Calculated properties

When MgHg5Se6 (R32) is calculated with r2SCAN meta-GGA, the ΔHf is -0.35 eV/atom.
We ran PET-OMat-S (machine-learned potential) on RuNi3Pt2 (P3m1) and found that its ΔHf is 0.08 eV/atom.
We ran r2SCAN meta-GGA on Nb4W3Mo2 (P-3m1) and found that its ΔHf is -0.09 eV/atom.
We ran rVV10 on CrFe5Tl2 (I4/mmm) (remark: doubtful: it includes the strain energy of another functional's geometry) and found that its ΔHf is 0.47 eV/atom.